Computed values

P$_2$TeSe$_8$ (space group C2/m, monoclinic), at the lattice parameters of P$_2$TeS$_8$ by HSE06+D3 → calculated band gap 0.8 eV
intermetallic ZrPt$_6$Ag (space group P4/mmm, tetragonal), -2.4% (001) biaxial strain by PET-OMat-S (machine-learned potential) → volume 16 Å^3/atom
C$_5$H$_8$BrIN$_2$OSe (space group P-1, triclinic) by rVV10 → calculated E$_g$^dir 2.053 eV
Hf$_3$PtS$_6$Se$_2$ (space group C2/m, monoclinic) by DFT (LDA) (remark: doubtful: it includes the strain energy of another functional's geometry) → formation energy -1.3 eV/atom
SrCu$_2$O$_2$ (strontium copper oxide) (space group I4$_1$/amd, tetragonal), +1% (110) biaxial strain by DFT-PBEsol → calculated E$_g$^dir 1.603 eV [measured: unstrained SrCu2O2 (tetragonal, I41/amd): optical gap = 3.3 eV (direct, approximate)]
PdCrSe$_4$ (palladium chromium selenide) (space group P2/m, monoclinic), spins antiparallel between neighbouring (010) planes by rev-vdW-DF2 → average DOS within approximately ±0.4 eV of the Fermi level 0.512 states/eV per atom, maximum local spin moment 2.525 μ_B, energy relative to the FM-initialized state 15.74 meV per Cr atom
delta-titanium hydride (space group Fm-3m, cubic), uniaxial strain ε = +2% along [110] by DFT (LDA) → lowest Γ-point phonon frequency excluding acoustic modes (imaginary reported as negative) 1158 cm-1
aluminum niobate (space group Cmcm, orthorhombic), at the lattice parameters of AlVO$_4$ by DD-RSH-CAM → calculated E$_g$^dir 6.555 eV
intermetallic FePtPd$_3$Ir$_3$ (space group Pmm2, orthorhombic), at the lattice parameters of FePtPd$_3$Ni$_3$ by DFT-PBEsol → calculated band gap 0.0 eV
LaMnP2 (space group R-3m) by hybrid DFT (HSE06) → net spin moment 0.9 μB/atom
Ba4BiI5 (space group Immm) by PET-OMAD-S (machine-learned potential) → lowest Γ-point phonon frequency excluding acoustic modes (imaginary reported as negative) 15.41 cm-1
Al$_7$P$_2$As$_3$Sb$_2$ (space group Cm, monoclinic) by hybrid DFT (HSE06) → calculated E$_g$^dir 1.307 eV